Computed values

GGA-PBE run on hexagonal Zr₂MnNi₃ [P6₃/mmc, hexagonal] finished: formation energy = -0.35 eV/atom
optB88-vdW run on orthorhombic SiS₂ finished: formation energy = -0.78 eV/atom; vs experiment: formation enthalpy -250.6 kJ/mol (298 K)
MACE-MPA-0 (machine-learned potential) run on cubic KLaHfZrO₆ [F-43m, cubic] finished: formation energy = -3.28 eV/atom
PBE+U run on rhombohedral Li₅Cr₄FeO₁₀ [R-3m, rhombohedral] finished: formation energy = -2.32 eV/atom
PW91 run on ScGa2N3 [P3m1] (remark: doubtful: it includes the strain energy of another functional's geometry) finished: formation energy = -0.83 eV/atom
PBE+U run on orthorhombic CrVO₃F₂ [Cmcm, orthorhombic] finished: formation energy = -2.57 eV/atom
PBE+U run on hexagonal TmEuCo₁₂As₇ [P-6, hexagonal] finished: formation energy = -0.41 eV/atom
GGA-PBEsol run on trigonal GaBSb₂ [P3m1, trigonal] finished: formation energy = 0.29 eV/atom